Q: What does PBEsol give for Sc3PtZn3Si2 (P-62m)?
A: The energy of formation is -0.79 eV/atom.

Q: What does optB88-vdW give for HfSi2 (P6222, hexagonal)?
A: The energy of formation is -0.38 eV/atom.